{"formula": "splitting of chemisorbed MoO(OH) into adsorbed MoO2 and a hydrogen adatom on Si-terminated Mo3Si(110)", "xc": "RPBE//rev-vdW-DF2", "remark": "this method puts whole depositions too far uphill", "reaction energy relative to isolated adsorbed species, without coadsorbate interactions [eV]": -0.25}